DFT results

Sr2Mn(PO4)(P2O7) (P21/c) | r2SCAN+U | magnetization M: 0.24 Bohr magnetons per atom
Fe₅TaZr₂B₂ (P4/mbm, tetragonal) | r2SCAN | magnetization M: 0.00 Bohr magnetons per atom